First-principles data

Compound; Space group; System; observed; Theory; Theoretical minimum direct energy gap [eV]
Hf2VIrO8; Cmm2; in the unit cell of Hf2NbIrO8; -; HSE06; 1.291
O; Cmcm; -; -; HSE06+D3; 2.277
rock-salt BaO; Fm-3m; +1% (001) biaxial strain, out-of-plane dimension fixed; unstrained BaO (NaCl type, Fm-3m): smallest direct gap 3.98 eV (single crystal, 2 K, direct gap at X point); DD-r2SCANH; 4.184
Cd4S2SeTe; Amm2; -; -; r2SCAN+SOC; 0.663
NaLi3Be2S4; Cm; at 4 GPa; -; PBEsol; 4.038
CaAg2SnSe4; I-4; -; -; RS-DDH; 1.633
ScGaAl2N4; Pmm2; +2% (001) biaxial strain, out-of-plane dimension fixed; -; r2SCAN; 3.134
Zr3SSe5; P3m1; at 2 GPa; -; GW (G0W0@HSE06); 1.767
CsRbI2; P4/mmm; -; -; DD-r2SCANH; 6.129
4H-SiC; P63mc; -; SiC (3C, F-43m): smallest direct gap 6.0 eV (298 K); DD-RSH-CAM; 4.621
Rb3KI4; Cmmm; -3% (001) biaxial strain, out-of-plane dimension fixed; -; HSE06; 4.953
brookite (TiO2); -; +0.8% [001] uniaxial strain; unstrained TiO2 (brookite, Pbca): band gap 3.1 eV; HSE06; 3.884